DFT results

KCsLiVTe4 (space group #82) was studied in PET-MAD-S 1.6+D3(BJ) (machine-learned potential), where its bulk modulus equals 16 GPa.